{"compound": "bixbyite In2O3", "space_group": "Ia-3", "system": "carbon atom occupying an oxygen lattice site, q = +4, off-site relaxation to a geometry resembling C_i + neighboring vacancy", "method": "HSE06", "5th shortest C···In contact distance among In atoms adjacent to C or to its initial position [angstrom]": 4.59}
{"compound": "amorphous HfO2 on monolayer WS2", "system": "O atom (bonded to 2 Hf at 1.92 to 1.97 Å with an angle of 136°; 6.6 Å into the amorphous HfO2 from the interface) in a stack", "method": "PBEsol ΔSCF on HSE06+D3(BJ) geometries", "remark": "atoms' shifts narrowly missed their lab check; one small model of the interface", "O 1s CLS vs. mean BE inside a-HfO2 [eV]": -0.50, "initial-state component of the oxygen 1s chemical shift from the mean peak position inside the amorphous HfO2 [eV]": -0.45, "O 1s final-state shift vs. the mean BE inside the a-HfO2 layer [eV]": -0.05}